Computed values

compound & space group & theory & average volume of cesium atoms by Bader partitioning [Å3] & average volume of actinium atoms by Bader partitioning [Å3] & average volume of molybdenum atoms by Bader partitioning [Å3] & average volume of oxygen atoms by Bader partitioning [Å3] \\
\hline
tetragonal Mo$_2$AcCsO$_7$ & #123 & r²SCAN+U & 34.3 & 19.0 & 9.8 & 14.0 \\